Formula & Symmetry & Theory & Magnetic moment per atom [Bohr magnetons per atom] \\
\hline
MnFe$_4$Ir$_8$ & Cm & r²SCAN & 0.21 \\
P$_{14}$S$_6$ & P1 & r2SCAN+D4 & 0.00 \\
Ca$_2$YN$_2$ & R3m & r²SCAN & 0.00 \\
dithallium oxide & R-3m & r2SCANh & 0.00 \\
sodium hexafluorophosphate & I4/m & r²SCAN & 0.00 \\
Mn$_2$Co$_2$Si & I4$_1$md & r2SCAN+rVV10 & 0.00 \\
CaTa$_2$F$_{12}$ & P2/m & r2SCAN+rVV10 & 0.00 \\
RbMnFeF$_6$ & P4/nmm & r2SCAN+U & 0.00 \\